{"compound": "SrCaPt2O6", "space_group": "No. 12", "method": "GGA-PBEsol", "compression modulus [GPa]": 161}
{"compound": "Sc6C", "space_group": "P-31m", "method": "HSE", "computed bandgap energy [eV]": 0.0}
{"compound": "YPt2NiGa4", "space_group": "No. 166", "method": "HSE03", "atomic volume [Å³ per atom]": 16}
{"compound": "Ca8Te3SeH8", "space_group": "No. 12", "method": "mBEEF", "computed bandgap energy [eV]": 2.0}